{"formula": "amorphous indium gallium zinc oxide with an atomic ratio of In:Ga:Zn = 1:2:1", "case": "Ga atom (bonded to 4 O; 1.93 Å from the defect) at an O vacancy (charge +2; the missing O was bonded to 1 In, 1 Ga and 1 Zn; nearest metals Ga at 1.9 Å, Zn at 2.1 Å, In at 3.0 Å, In at 3.1 Å and In at 3.4 Å)", "xc": "r²SCAN", "remark": "such values missed their lab check; a learned potential made the glass; the structure isn't a minimum in HSE06; includes a lasting rearrangement of the glass", "⁷¹Ga quadrupolar coupling constant C_Q [MHz]": -19.0, "electric field gradient asymmetry parameter": 0.81}
{"formula": "aqueous F⁻ etching of the Si-N bond in the SiF2-NH segment of the cyclic silicon nitride model cluster SiF2NH(SiH2NH)3", "case": "3 additional explicit water molecules, 1 M etchant, associative mechanism", "xc": "PBE0-D3(BJ)/SMD//B3LYP-D4", "remark": "this method missed its lab check; the change with temperature is unreliable; ωB97M-V's Si-N barriers are far below those from measured etch rates", "per-bond log10 TST rate (rate in s⁻¹) for 1 M etchant at T = 80 °C": 1.6}
{"formula": "adsorbate-free rutile-type GeO2(110)", "case": "ordered monolayer of the thiol C6H6S (R-SH → RS* + H*, R = phenyl, H* on a surface anion)", "xc": "r2SCAN+rVV10 on rev-vdW-DF2 geometries", "remark": "this kind of calculation missed its lab check; sensitive to the slab's thickness; at one density or more, not every molecule is bonded to the surface; at one density or more, protons moved, so the layer isn't quite the equation's product", "most favourable monolayer density in terms of energy per molecule (of 2.8, 3.74 and 4.2) [molecules/nm²]": 2.80}
{"formula": "alpha-quartz SiO2", "sg": "P3221", "case": "Hg on Si's site, charge -1, spin 1/2, about C2 symmetry, nucleus: Hg with 4 O at 1.98 to 2.20 Å, part of the defect and with the most spin", "xc": "PBEsol on HSE06 geometries", "net unpaired spin inside the atomic Voronoi polyhedron [electrons]": 0.223}
{"formula": "RhCl3* → RhCl2* + Cl* step on RhSi(011) with Si termination, MnP prototype, axes b < a < c, and 20.2 Rh per nm² preadsorbed", "case": "periodic surface cell of 1.58 square nanometres", "xc": "optB88-vdW//rev-vdW-DF2", "remark": "the same calculation in rev-vdW-DF2 missed its lab check on clean surfaces' barriers; the saddle is mainly another motion than the bond's breaking", "apparent activation barrier, referenced to the gas-phase reactant [eV]": -5.92}
{"formula": "hydroxylated α-Al2O3(1-102), with 4.1 terminal OH and 4.1 bridging OH per nm², after replacing 8.2 OH per nm² by Cl", "case": "reaction OH(surface) + 1/2 Cl2(g) → Cl(surface) + 1/2 O2(g) + 1/2 H2(g), in-plane supercell area: 1.22 nm2", "xc": "RPBE//r2SCAN+rVV10", "remark": "not checked against measurements; a rebuilt layer, which a real surface needn't reach; the starting surface has a lower form", "average ΔE of reaction over the coverage range from zero to the present coverage [eV]": 1.63}
{"formula": "bare GaAs(110)", "case": "surface Ga atom (bonded to 3 As, and to O of the adsorbate; 0.3 Å below the adsorbate-free surface's top heavy atom) beside the adsorbed product of the step MeOH → OMe* + H* (MeOH dissociates at a bond to H), coverage 0.74 per nm²", "xc": "r2SCAN on r2SCAN+rVV10 geometries", "remark": "the product may have lower forms", "net Bader charge of the gallium atom in the ground state [e]": 1.06, "Bader atomic charge q(Ga) in the core-hole final state, hole charge counted [e]": 1.09}
{"formula": "bare Ta(110)", "case": "C atom (in C4H12NSi; bonded to 3 H and N; one of 2 alike) of reacted SiMe2(NMe2)2 (split into C4H12NSi (on Ta), C2H5N (on Ta) and H (on Ta)), coverage 0.81 per nm²", "xc": "r2SCAN ΔSCF on r2SCAN+rVV10 geometries", "remark": "its lab check passed, but had no case like this; other products may be lower", "C 1s binding energy (referenced to the Fermi level, calibrated to one measured line) [eV]": 285.65}
{"formula": "Ti2AlN", "sg": "P63/mmc", "case": "interstitial B, under 1 bar each of B2H6 and H2, if no compound forms", "xc": "r2SCAN+rVV10 on rescaled r2SCAN geometries", "remark": "not checked against measurements", "log10 of the equilibrium concentration of dissolved B in atoms per host atom at 100 °C": -3.0}
{"formula": "molybdenum substituted for titanium at the (131) twin boundary in C54-structured TiSi2", "case": "boundary solute density of one atom per 0.73 nm², a, b and c assigned from shortest to longest axis", "xc": "RPBE", "remark": "not checked against measurements", "Rice-Wang change in work of separation per solute atom, solute left in its as-cleaved position (negative if embrittling) [eV]": 0.36}
{"formula": "SiHCl3 adsorbed on hydroxylated bixbyite In2O3(111), with 3.4 bridging OH per nm²", "case": "coverage 0.56 per nm², intact", "xc": "rev-vdW-DF2//r2SCAN+rVV10", "remark": "not checked against measurements", "adsorption energy (negative if bound) [eV]": -1.14}
{"formula": "diamond (C)", "case": "substitutional Sn impurity next to a substitutional B impurity (Sn_{C}–B_{C}), charge state +1, C_3v symmetry", "xc": "HSE06 at r2SCAN's lattice", "⟨d(B–C)⟩ over 3 C neighbors of the defect B [Å]": 1.530}